{"compound": "Al3NbO6", "space_group": "P21/c", "method": "r2SCAN", "computed energy gap [eV]": 2.10}
{"compound": "NiPd2O5", "space_group": "P-1", "method": "r2SCAN+U", "computed energy gap [eV]": 1.25}